Calculated properties

According to GFN1-xTB (tight binding), Ga5AlN6 (Cm) (at 2.5 GPa) has an average volume per atom of 12.5 Å³ per atom.

According to GGA-PBE, PtCoNiSi6 (Imm2, orthorhombic) has a ρ of 6.298 g/cm^3, an average nearest-neighbor distance ⟨d_NN⟩ of 2.348 angstrom, a unit-cell edge length a of 3.886 angstrom, a lattice parameter b of 5.603 angstrom, a lattice constant c of 11.65 angstrom and an average distance from the Pt site to its 8 nearest neighbors of 2.491 angstrom.